{"formula": "CdMnTe₂", "sg": "No. 156", "xc": "MACE-MPA-0 (machine-learned potential)", "remark": "not the ground state", "c44 [GPa]": 10.87, "Poisson's ratio from the Hill-averaged bulk and shear moduli": 0.353, "longitudinal sound velocity vl (polycrystalline) [km s⁻¹]": 3.360, "transverse acoustic velocity vT in polycrystalline form [km s⁻¹]": 1.600, "θD^el [K]": 163.7}
{"formula": "willemite-II silicon nitride", "case": "Nᵢ⁰, 28-atom cell", "xc": "PBEsol", "maximum host-atom displacement [Å]": 0.913}
{"formula": "hexagonal tantalum diboride", "case": "Nb_Ta, 25% Nb", "xc": "r²SCAN", "length of lattice vector a [Å]": 3.094, "unit-cell parameter c [Å]": 3.316, "average distance from the dopant site to its 12 nearest neighbors [Å]": 2.438, "change in average atomic volume [%]": 0.242}
{"formula": "MnZnS2", "case": "(110) film, about 7 Å thick ({100} on the underlying cubic axes), with Sn for the outermost Mn", "xc": "PBE", "net magnetic moment μ [Bohr magnetons per atom]": 0.38}
{"formula": "NaAg₃Li₄S₄", "sg": "No. 215", "case": "Pb_Li (site 1 of 2), 12.5% Pb", "xc": "PBEsol", "remark": "doubtful", "total magnetic moment per cell [Bohr magnetons]": 0.003, "largest atomic spin magnetic moment [Bohr magnetons]": 0.000}
{"formula": "TiMoN2", "sg": "P-6m2", "case": "(11-20) surface, 8.6 Å film", "xc": "LDA", "remark": "doubtful: it includes the strain energy of another functional's geometry", "surface formation energy [J/m2]": 3.20}
{"formula": "Mg₅ZnO₆", "sg": "No. 65", "case": "V_Mg⁰ (site 1 of 3), 24-atom cell", "xc": "PBEsol", "mean radial displacement of the defect's first coordination shell (positive outward) [Å]": 0.124, "maximum host-atom displacement [Å]": 0.229}
{"formula": "In₄Ga₄SbAs₃Bi₄", "sg": "No. 160", "xc": "PBEsol", "theoretical band gap [eV]": 0.00}
{"formula": "Ag2In3", "sg": "P-3m1", "case": "(10-10) surface, 8.1 Å film", "xc": "PBEsol", "work function [eV]": 4.15}
{"formula": "(111)-oriented Cu3Au-type Cu₃Pt surface", "case": "8.6 Å film", "xc": "MACE-MPA-0 (machine-learned potential)", "surface formation energy [J/m2]": 1.30}
{"formula": "LiBiBr₄", "sg": "No. 12", "case": "2D form, 2 layers", "xc": "r²SCAN", "ionization energy [eV]": 7.24}
{"formula": "MgZnAsCl", "sg": "No. 156", "case": "2D form, 3 layers", "xc": "PBE+D3(BJ)", "remark": "doubtful", "work function [eV]": 2.69}